First-principles data

Calculations on tetragonal Na3SiH7 (P4/mbm, #127) with r2SCAN meta-GGA yield a formation energy of -0.17 eV/atom.